{"formula": "F5Pb2Rb", "sg": "Immm, no. 71", "xc": "hybrid DFT (HSE06)", "volume [Å³/atom]": 19}
{"formula": "AsBrHf2Te4", "sg": "Pm, no. 6", "xc": "rev-vdW-DF2", "volume [Å³/atom]": 27}
{"formula": "BrCl8Cs3Ge3", "sg": "Amm2, no. 38", "xc": "r²SCAN+rVV10", "volume [Å³/atom]": 31}
{"formula": "BaO6PbTi2", "sg": "P4mm, no. 99", "xc": "hybrid DFT (HSE06)", "volume [Å³/atom]": 14}